Simulation summary

| formula | space group | case | functional | remark | result |
|---|---|---|---|---|---|
| Sc3Ru2Ir | - | thin (10-10)-oriented layer, ~8 Å slab cut parallel to {211} of the cubic parent structure, with Pt occupying the outermost Ir sites | LDA | - | work function 3.43 eV |
| Au2Zn3Sn2 | P63/mmc | In_Sn center, 1 in every 12 substituted | r²SCAN | - | density of states within about 0.4 eV of the Fermi level 0.296 states/eV per atom |
| BaCuTeO6 | P312 | (11-20) surface, 10.3 Å film | r²SCAN | - | electron affinity 6.91 eV |
| GeSi2 | P63/mmc | neutral Si vacancy (next to 4 Si), 36-atom cell, Si-rich | HSE | doubtful: it includes the strain energy of another functional's geometry | formation energy 4.06 eV |